optB88-vdW gives MnRh2Al (Fm-3m) (remark: without LO-TO splitting) a top optical phonon of 306 cm⁻¹.
r2SCAN predicts that LuLa₃O₆ (No. 156) (+3.6% uniaxial strain along [0001], other dimensions held) (remark: without LO-TO splitting) has a top optical phonon of 532 cm⁻¹.
PBEsol gives RuAgZnSn (F-43m) (remark: doubtful: differences from other cells or methods may come from unequal k-meshes, smearings or other settings; without LO-TO splitting) a top optical phonon of 172 cm⁻¹.
r2SCAN gives Co7Au (Fm-3m) (remark: without LO-TO splitting) a top optical phonon of 294 cm⁻¹.
PET-OMat-S (machine-learned potential) gives ordered Ba₂Si₀.₅Ge₀.₅O₄ (No. 31) (at 16 GPa) (remark: without LO-TO splitting) a top optical phonon of 950 cm⁻¹.
PBEsol predicts that ordered Ga₀.₂₅Al₀.₂₅In₀.₅P₀.₂₅As₀.₇₅ (No. 25) (remark: without LO-TO splitting) has a top optical phonon of 343 cm⁻¹.
PBEsol predicts that TlK₂AsCl₆ (No. 146) (+0.8% biaxial strain in the (11-20) plane) (remark: without LO-TO splitting) has a top optical phonon of 254 cm⁻¹.
HSE03 gives K2BaPtO4 (I-4m2) (remark: without LO-TO splitting) a top optical phonon of 733 cm⁻¹.
PBEsol predicts that InPdSc (No. 63) (remark: without LO-TO splitting) has a top optical phonon of 239 cm⁻¹.
HISS gives AlCo₂Si (No. 225) (+0.8% biaxial strain in the (110) plane) (remark: without LO-TO splitting) a top optical phonon of 382 cm⁻¹.
PET-OMAD-S (machine-learned potential) predicts that NaGeP (No. 160) (remark: without LO-TO splitting) has a top optical phonon of 358 cm⁻¹.
PBEsol predicts that HgCd₅Se₃Te₃ (No. 156) (remark: without LO-TO splitting) has a top optical phonon of 188 cm⁻¹.
r2SCAN gives PdYAs (No. 216) (remark: without LO-TO splitting) a top optical phonon of 186 cm⁻¹.
GAM predicts that ordered Cd₀.₂₅Hg₀.₅Zn₀.₂₅Te (No. 115) (+2% biaxial strain in the (110) plane, other dimensions held) (remark: without LO-TO splitting) has a top optical phonon of 142 cm⁻¹.
HSE06 predicts that CrB₄ (No. 71) (+1.6% uniaxial strain along [100], other dimensions held) (remark: without LO-TO splitting) has a top optical phonon of 986 cm⁻¹.
HSE06 predicts that ZrTi2AgN (P4/mmm) (-1% uniaxial strain along [110]) (remark: without LO-TO splitting) has a top optical phonon of 635 cm⁻¹.